DFT results

According to PBEsol, the (100) facet of ZrTa2N (No. 129) (slab thickness = 4.9 Å) has a surface energy of 2.67 J/m2. At the MEAM (force field) level, Fe7Co (No. 225) shows a shear modulus (Hill average) of 52.97 GPa, a Young's modulus (Hill average) of 145.2 GPa, an elastic constant C11 of 217.6 GPa, an elastic constant C12 of 172.0 GPa, an elastic constant C44 of 92.05 GPa and a highest zone-centre vibration of the computed cell of 265.9 cm⁻¹.